DFT results

Compound  Functional  Remark  Activation energy for migration of the Be interstitial or interstitialcy along [001] [eV]  Activation energy for migration of the Be interstitial or interstitialcy along [1$\bar{2}$0] [eV]
grain boundary diffusion of Be along the Σ5 (210)[001] symmetric tilt grain boundary in fcc Rh  DFT (r2SCAN)  this method missed its lab check  1.71  2.32